Calculated properties

Within HSE06, Sn_{Si} in α-quartz SiO2 (charge -1, spin 1/2, about C1 symmetry) (remark: a lower, rearranged state exists) is found to have a summed spin population Σρ(O) of 0.54 electrons, a summed spin population Σρ(Si) of 0.01 electrons and a summed spin population Σρ(Sn) of 0.44 electrons.
The Vac_{O}–Vac_{Zr} pair in baddeleyite (ZrO2) (charge -3, spin 1/2, on the O site with 3 Zr at a mean 2.09 Å, about C1 symmetry) was studied in DD-PBE0 on HSE06 geometries, where its summed spin population Σρ(O) equals 0.28 electrons and its summed spin population Σρ(Zr) equals 0.72 electrons.
Ti on Sn's site in rutile SnO2 (space group P42/mnm) (charge +1, spin 1/2, about C2v symmetry) was studied in DD-PBE0 on HSE06 geometries, where its summed spin population Σρ(O) equals 1.04 electrons, its summed spin population Σρ(Sn) equals -0.02 electrons and its summed spin population Σρ(Ti) equals -0.02 electrons.
Within r2SCAN on HSE06 geometries, a vacancy of O next to a vacancy of Zn in wurtzite ZnO (space group P63mc) (charge +1, spin 1/2, about C1 symmetry) is found to have a summed spin population Σρ(O) of 0.91 electrons and a summed spin population Σρ(Zn) of 0.09 electrons.
Vac_{Y} in C-type Y2O3 (charge -2, spin 1/2, on the Y site with 6 O at a mean 2.28 Å, about C1 symmetry) was studied in PBEsol on HSE06 geometries (remark: this charge is never the stable one), where its summed spin population Σρ(O) equals 1.02 electrons and its summed spin population Σρ(Y) equals -0.02 electrons.
Within PBEsol on HSE06 geometries, the Vac_{Si}–O_{i} pair in Si-I (charge +1, spin 1/2, about C2v symmetry) (remark: another electronic state than HSE06's) is found to have a summed spin population Σρ(O) of 0.02 electrons and a summed spin population Σρ(Si) of 0.98 electrons.
Within HSE06, Vac_{Zr} in zircon-type ZrSiO4 (charge +1, spin 1/2, about C1 symmetry) (remark: the state is in doubt) is found to have a summed spin population Σρ(O) of 1.01 electrons, a summed spin population Σρ(Si) of -0.01 electrons and a summed spin population Σρ(Zr) of -0.01 electrons.
A vacancy of O next to a vacancy of Ti in anatase TiO2 (space group I41/amd) (charge -1, spin 1/2, about Cs symmetry) was studied in r2SCAN on HSE06 geometries (remark: this charge is never the stable one), where its summed spin population Σρ(O) equals 1.07 electrons and its summed spin population Σρ(Ti) equals -0.07 electrons.